Simulation summary

Q: What does LAK with a full core hole on r2SCAN geometries give for an O atom (neighbours Ga at 2.00 Å (which has 5 O), Zn at 2.03 Å (5 O), Zn at 2.08 Å (4 O), In at 2.10 Å (4 O); 2.91 Å from the defect) at an O vacancy (charge +2; the missing O was bonded to 1 In, 1 Ga and 1 Zn; nearest metals In at 2.6 Å, Zn at 2.9 Å and Zn at 3.4 Å) in low-density non-crystalline InGaZnO$_4$ (mass density 5.24 g/cm³) (convolved with a 1 eV broadening function, energies calibrated on the observed peak of ZnO) (remark: not checked against measurements; a learned potential made the glass; includes a lasting rearrangement of the glass)?
A: The O K-edge absorption cross section at the 1st of 2 peaks is 0.35 Mb and the X-ray absorption cross-section σ at the 2nd of 2 O K-edge peaks is 0.97 Mb.